According to PBEsol, AuCoFe2 [#123] (-4.5% biaxial strain in the (110) plane) has a magnetic moment of 1.8 μB per atom. According to PBEsol, ZrNbO4 [#123] (+3.6% uniaxial strain along [110]) has a volume of 11 A^3/atom. At the PBE0@PBE level, SnHfO4 [#65] (+2.4% biaxial strain in the (001) plane) shows a calculated minimum vertical band gap of 4.689 eV. At the r2SCAN level, silver indium telluride (AgInTe2) [#156] shows a calculated bandgap energy of 0.0 eV. As measured, AgInTe2 (chalcopyrite, I-42d) has a band gap of 0.95 eV.